DFT results

When a neutral Al vacancy in Nb2AlC MAX phase [P63/mmc] (32-atom cell, from the pure elements) is calculated with GGA-PBE (remark: doubtful: it includes the strain energy of another functional's geometry), the E_f is 3.15 eV.